First-principles data

FePt₁₂Cu₃ (P4/mmm, No. 123) by r²SCAN -> minimum Fe–Pt interatomic distance 2.73 Å, minimum Pt–Cu interatomic distance 2.73 Å, minimum Pt–Pt interatomic distance 2.73 Å
TlSrInTe₃ (Cmcm, No. 63) by r2SCAN+rVV10 -> minimum In–Te interatomic distance 2.76 Å, minimum Sr–Te interatomic distance 3.32 Å, minimum Tl–Te interatomic distance 3.52 Å
D024 ZrPd3 (P63/mmc) by r²SCAN -> minimum Pd–Pd interatomic distance 2.77 Å, minimum Zr–Pd interatomic distance 2.82 Å
Cs₆PdBi₂ (R-3m, No. 166) by r2SCAN+rVV10 -> minimum Pd–Bi interatomic distance 2.77 Å, minimum Cs–Bi interatomic distance 3.75 Å, minimum Cs–Pd interatomic distance 3.84 Å
YRh₂Al₃ (P6/mmm, No. 191) by r²SCAN -> minimum Rh–Al interatomic distance 2.56 Å, minimum Y–Rh interatomic distance 3.10 Å
Mg₃Ti₃In₂ (Pm, No. 6) by r²SCAN -> minimum Ti–Ti interatomic distance 2.89 Å, minimum Ti–In interatomic distance 2.95 Å, minimum Mg–Ti interatomic distance 2.97 Å, minimum Mg–Mg interatomic distance 2.98 Å
ScAu₄In (Cmmm, No. 65) by r²SCAN -> minimum Au–In interatomic distance 2.89 Å, minimum Sc–Au interatomic distance 2.89 Å
PdIn (Pm-3m) by r²SCAN -> minimum Pd–In interatomic distance 2.83 Å